TASK gives sulfur substituting for silicon with added hydrogen close to the interface between SiO2 and Si(001) (d_int = 4.0 Å (in Si, from interface #1)) (remark: one site in one model; one charge is only metastable; the same calculation in HSE06 missed its lab check) a 0/-1 trap level above the silicon valence band edge of 1.18 eV.
DFT (r2SCAN) predicts that H interstitial near the HfSiO4–Si(001) interface (amorphous HfSiO4 against the lower Si(001) face, interface 2, 7.6 Å into the HfSiO4, with 1 O bond(s) at charge +1 and 1 Si bond(s) at charge -1) (remark: one site in one model; the same calculation in HSE06 missed its lab check) has a +1/-1 trap level above the silicon valence band edge of 0.12 eV.
hybrid DFT (HSE06) gives an O vacancy with added H near the interface of HfO2 on Si(001) (1.1 Å into the amorphous HfO2 from interface 1, the upper (001) face of Si against HfO2) (remark: one site in one model; a metastable level; includes a wider rearrangement of the stack; its depth differs with its charge; this method missed its lab check) a 0/-1 trap level above the silicon valence band edge of 0.59 eV.
DFT (r2SCAN) gives a near-interface Si vacancy bearing 4 H atoms in the Si3N4/Si(001) stack (d_int = 1.2 Å (in Si, from interface #1)) (remark: one site in one model; one charge is only metastable; the same calculation in HSE06 missed its lab check) a +1/0 trap level above the silicon valence band edge of -0.53 eV.
TASK gives a Si dangling bond (backed by two N and one O) with As in place of the Si near the interface of Si2N2O on Si(001) (3.4 Å into the amorphous Si2N2O from interface 2) (remark: one site in one model; one charge is only metastable; the same calculation in HSE06 missed its lab check) a 0/-1 trap level above the silicon valence band edge of 1.81 eV.
DFT (r2SCAN) predicts that a regular Si-Si bond with added NH near the interface of Si4O5N2 on Si(001) (a-Si4O5N2 side of interface 2, d = 0.1 Å) (remark: one site in one model; one charge is only metastable; a lower structure may be missing; the passivant doesn't stay bonded at the defect; the defect moves or rebonds away from this site; the same calculation in HSE06 missed its lab check) has a +2/0 trap level above the silicon valence band edge of -0.75 eV and a +1/0 trap level above the silicon valence band edge of -1.44 eV.